Simulation summary

Cd3Zn3S5Se in No. 156 (+1% uniaxial strain parallel to [11-20]) was studied in DFT-PBEsol, where its average lateral strain equals -0.327 %.

Within revPBE, TlAlSb2 in P-4m2 is found to have a mean atomic volume of 34.9 Å³ per atom.

Zr3TiS4Se4 in P3m1 was studied in PBE+D3(BJ) (remark: without LO-TO splitting), where its maximum zone-center phonon frequency (no LO-TO splitting) equals 333 cm⁻¹.

Within DFT-r2SCAN, ordered Hf0.5Ti0.5O2 in No. 115 is found to have a mean atomic volume of 10.4 Å³ per atom.

ordered W0.5Mo0.5O3 in No. 123 was studied in DFT-PBEsol, where its mean atomic volume equals 13.7 Å³ per atom.

Within DFT-PBEsol, Sr2Cu3O4I2 in No. 139 is found to have an E_form of -1.40 eV atom⁻¹.

ordered Sn0.5Ge0.5O2 in No. 65 was studied in DFT-PBEsol, where its ρ_calc equals 6.546 g/cm^3, its avg. NN distance r_NN equals 1.929 Å, its a-axis length equals 6.451 Å, its b-axis lattice constant equals 6.562 Å, its unit-cell parameter c equals 3.060 Å and its mean distance d_avg of the 6 nearest atoms from the Sn site equals 2.050 Å.

Within DFT (LDA), SnGe2SeTe2 in No. 156 is found to have an effective mass of electrons of 0.20 m_0.

SrSc2TiO6 in No. 155 was studied in PBE+U, where its effective mass of electrons equals 1.13 m_0.

Ti3Pt3Ge2Si in C2221 was studied in DFT-PBE, where its ρ_calc equals 9.442 g/cm^3, its avg. NN distance r_NN equals 2.558 Å, its a-axis length equals 5.961 Å, its b-axis lattice constant equals 17.87 Å and its unit-cell parameter c equals 5.958 Å.

Within DFT-PBEsol, Ba2YInSe5 in No. 36 (+3% equibiaxial strain in (001)) is found to have an effective mass of electrons of 0.20 m_0.

Within rev-vdW-DF2, NbSe2 in R-3m is found to have a lowest q = 0 optical phonon frequency ν_opt (minus sign if imaginary) of 142.5 cm⁻¹.